Within r2SCAN on HSE06 geometries, a B–Ge defect pair (BAl–GeAl) in wurtzite AlN (charge 0, spin 1/2, about C1 symmetry, nucleus: Al with 4 N at 1.85 to 1.90 Å, 3.24 Å from the atom with the most spin) (remark: this charge is never the stable one; the isotropic part lacks core polarization) is found to have an a_iso(²⁷Al) of 38.7 MHz and a b(²⁷Al) = (A∥ − A_iso)/2 of 2.79 MHz. Within DD-PBE0 on HSE06 geometries, a Ca–vacancy defect pair (CaAl–VO) in sapphire (Al2O3) (charge 0, spin 1/2, about C1 symmetry, nucleus: Al with 5 O at 1.83 to 1.96 Å, with the most spin) (remark: the isotropic part lacks core polarization) is found to have an a_iso(²⁷Al) of 240 MHz and a b(²⁷Al) = (A∥ − A_iso)/2 of 19.1 MHz.